First-principles data

Formula	Functional	Remark	E°_red (vs. SHE) [V]
the aqueous half-reaction [VOCl(OH)(H2O)3]⁺ + e⁻ ⇌ [VOCl(OH)(H2O)2] + H2O	PBE0-D3(BJ)/SMD//B3LYP-D4 with 12 explicit outer waters	the method's mean absolute error on like measurements is 0.19 V	1.42